## HZO in Pc, substitutional W on the Hf site complexed with substitutional Mg on the Hf site, polar orthorhombic phase, Hf and Zr in alternate (001) planes, charge -1, spin 1/2, about C1 symmetry, nucleus: Zr with 7 O at 2.02 to 2.26 Å, 3.44 Å from the atom with the most spin
PBEsol on HSE06 geometries results
remark: not checked against measurements; the sign means little, as η is near 1
⁹¹Zr nuclear quadrupole coupling constant (NQCC): -22.1 MHz

## monoclinic ZrO2 in P21/c, Os on Zr's site, charge 0, spin 1, about C1 symmetry, nucleus: Zr with 7 O at 2.05 to 2.26 Å, 3.19 Å from the atom with the most spin
r2SCAN on HSE06 geometries results
remark: not checked against measurements
⁹¹Zr nuclear quadrupole coupling constant (NQCC): -21.6 MHz